Computed values

Compound	Space group	Case	Functional	Remark	Result
solid Al(NMe3)H3	-	molecular crystal (hypothetical), prototype: Ga analogue, space group: R3m, f.u. per primitive cell: 1	rev-vdW-DF2	this method missed its lab check on differences between like compounds; probably too high, as the crystal has no thermal expansion or disorder; the crystal has an imaginary mode	S_gas − S_solid at 298 K and 1 bar 150 J/(mol K)
the reaction NH* → H* + N* on Mo(110) precovered with 7.1 NH per nm²	-	1.12 nm² cell	harmonic transition-state theory on rev-vdW-DF2	this method missed its lab check on clean surfaces' barriers; the layer has a lower arrangement that the search missed; the layer rearranges into a higher form than its reference, and a lower one may exist; the search may have missed a lower arrangement of the layer	300 °C reverse rate constant per site at unit coverages, log10(k/s⁻¹) 0.0
zirconium trialuminide	I4/mmm	random distribution of aluminum vacancies, Strukturbericht D023, 12.0 defects/100 lattice sites = 16% of Al sites, directional average without thermal displacements	LDA + Kubo-Greenwood on PBEsol geometries	not checked against measurements; a cell changed shape, which a film might not allow; not fully relaxed	residual resistivity ρ_0 172 μΩ cm; residual electrical resistivity normalized by defect concentration 14 μΩ cm per % of sites
gas-phase dissociation HfCpMe3⁺ → HfMe3 + Cp⁺	-	-	ωB97M-V//ωB97X-D3(BJ)	not checked against measurements	fragmentation energy at 0 K 4.71 eV
P substituting for Al at the Σ3 (112)[1-10] symmetric tilt grain boundary in CsCl-type NiAl	-	substituting on the most compressed Al site, one solute atom per 0.80 nm²	DFT-r2SCAN	not checked against measurements	ΔE_seg from a substitutional site in bulk NiAl (negative = attractive) -0.10 eV
non-crystalline Al2O3 carrying 7.2 OH per nm² of surface	-	F atom (bonded to Al of the surface) of intact adsorbed SF4, areal coverage of 0.90 per square nanometer	r²SCAN ΔSCF on r²SCAN+rVV10 geometries	not checked against measurements; one small patch, and a learned potential made the glass; the surface is metastable, as it has a lower form; partly dissociated, with a bond stretched by over 18%; at best metastable, as a reacted form is lower	ΔE_b(F 1s) relative to the S-bound F site in an isolated SF4 molecule (1.66 Å from its non-H neighbor) -2.16 eV; initial-state part of the F 1s shift (relative to F bonded to S in gaseous SF4, 1.66 Å from its heavy neighbour) -0.87 eV; final-state (screening) part of the F 1s shift (relative to F bonded to S in gaseous SF4, 1.66 Å from its heavy neighbour) -1.29 eV
indium gallium zinc oxide	P2/m	N atom occupying an O lattice site, Ga and Zn ordered in rows, charge -1, on the O site with 2 Ga at 1.90 Å and 2 Zn at 1.99 to 2.34 Å, atom: Ga with 1 N at 1.87 Å and 4 O at 1.90 to 2.34 Å, 1.9 Å from the defect	PBEsol ΔSCF on r²SCAN geometries	such values missed their lab check, which had only other elements	change in gallium 2p binding energy from its perfect-crystal value -0.76 eV
amorphous In-Ga-Zn oxide (In:Ga:Zn = 1:1:2)	-	H atom (of a hydroxyl; nearest O at 0.972 and 2.28 Å; its O has Zn at 2.05 Å (which has 5 O), In at 2.24 Å (6 O), Zn at 2.24 Å (4 O)) at interstitial H (charge -1; as a hydroxyl; nearest metals Zn at 2.5 Å, In at 2.6 Å, Zn at 2.6 Å, Zn at 2.9 Å and Zn at 3.0 Å)	DFT-r2SCAN	such values missed their lab check, which had only other elements; a learned potential made the glass; it may ionize in a larger cell; metals trap two of the electrons, and in HSE06 such forms are almost never as stable as charge +1; includes a lasting rearrangement of the glass	²H QCC (C_Q) 0.287 MHz; quadrupolar asymmetry parameter η_Q 0.01
hydroxylated α-cristobalite SiO2(101) (single silanols, 4.9 OH/nm²)	-	reaction O-H* + SiMe3(NHSiMe3) → O-SiMe2(NHSiMe3)* + CH4 (first ligand exchange), cell area 1.63 nm²	HSE06-D3(BJ)//r²SCAN+rVV10	-	theoretical HOMO–LUMO gap of the thin slab before reaction (including surface states) 7.75 eV; energy of the slab's highest occupied state with respect to vacuum prior to reaction -9.20 eV; pre-reaction slab LUMO (vs. vacuum) -1.44 eV; theoretical transition-state bandgap of the thin slab with surface states included 6.23 eV; theoretical thin-slab band gap including surface states after the reaction and removal of any gaseous product 6.10 eV; position of the slab's highest filled level on the vacuum scale following the reaction and release of any volatile product -7.17 eV
the reaction MoOBr4* → MoOBr3* + Br* on Si-terminated tetragonal MoSi2(112)	-	-	harmonic transition-state theory on optB88-vdW//rev-vdW-DF2	the same calculation in rev-vdW-DF2 missed its lab check on barriers; further bonds break past the saddle	300 °C reverse rate constant per site at unit coverages, log10(k/s⁻¹) -0.9; log10 of the probability of reaction per surface impingement from the gas at 300 °C 0.0
XeF2 on clean monoclinic HfO2(-111)	-	coverage 0.76 per nm², reacted: split into Xe (on Hf) and 2 × F (on Hf), 2 Xe-F bonds opened	HSE06-D3//r²SCAN+rVV10	not checked against measurements; other products may be lower	reactive adsorption energy relative to the gas-phase molecule (negative = exothermic) -2.83 eV
one Ru adatom on the Cu(110) surface biaxially compressed by 1.5%	-	-	DFT-PBEsol	not checked against measurements	E_d (hopping, easiest direction) 0.277 eV; adatom migration barrier for hopping in the second most favourable direction 2.271 eV